{"formula": "GaN", "sg": "P6₃mc, no. 186", "case": "wurtzite structure, in shear on (11-20) along [0001], other stresses relaxed", "xc": "r2SCAN meta-GGA", "remark": "past the first instability in r2SCAN", "shortest Ga-N distance (among the unstrained crystal's neighbours, at the highest stress) [Å]": 1.91, "longest Ga-N distance (among the unstrained crystal's neighbours, at the highest stress) [Å]": 2.11}